Calculated properties

Task: estimate the phonons alone in r2SCAN, at 300 K result for orthorhombic nickel germanide.
Answer: mean free path of conduction electrons at room temperature with the r2SCAN meta-GGA 12.9 nm

Task: estimate the phonons alone in r2SCAN, at 300 K result for rock-salt ScP (space group Fm-3m).
Answer: mean free path of conduction electrons at room temperature with the r2SCAN meta-GGA 32.0 nm

Q: What does phonons alone in r2SCAN, at 300 K give for B$_{4}$HfV (space group #191)?
A: The mean free path of conduction electrons at room temperature with the r2SCAN meta-GGA is 11.5 nm.

Q: What does phonons alone in r2SCAN, at 300 K give for C$_{3}$Nb$_{2}$Zr (space group #164)?
A: The mean free path of conduction electrons at room temperature with the r2SCAN meta-GGA is 4.3 nm.

Task: estimate the phonons alone in r2SCAN, at 300 K result for NNbZr (space group #129).
Answer: mean free path of conduction electrons at room temperature with the r2SCAN meta-GGA 5.8 nm

Q: What does phonons alone in r2SCAN, at 300 K give for Ni$_{3}$RhSi$_{4}$ (space group #6)?
A: The mean free path of conduction electrons at room temperature with the r2SCAN meta-GGA is 5.7 nm.

Q: What does phonons alone in r2SCAN, at 300 K give for hexagonal niobium disilicide?
A: The mean free path of conduction electrons at room temperature with the r2SCAN meta-GGA is 8.1 nm.

Task: estimate the phonons alone in r2SCAN, at 300 K result for Si$_{6}$TaTi$_{2}$ (space group #21).
Answer: mean free path of conduction electrons at room temperature with the r2SCAN meta-GGA 15.4 nm

Q: What does phonons alone in r2SCAN, at 300 K give for Al$_{2}$CoHf (space group #63)?
A: The mean free path of conduction electrons at room temperature with the r2SCAN meta-GGA is 6.5 nm.

Q: What does phonons alone in r2SCAN, at 300 K give for Ta$_{2}$W$_{5}$ (space group #166)?
A: The mean free path of conduction electrons at room temperature with the r2SCAN meta-GGA is 24.7 nm.

Task: estimate the phonons alone in r2SCAN, at 300 K result for Ni2ZnGe2 (space group P-3m1).
Answer: mean free path of conduction electrons at room temperature with the r2SCAN meta-GGA 15.6 nm